First-principles data

EuCdPb in P63mc | DFT (r2SCAN) | states at the Fermi level: 0.13 per eV per atom
SmCoGe2 in Cmcm | DFT (r2SCAN) | states at the Fermi level: 0.44 per eV per atom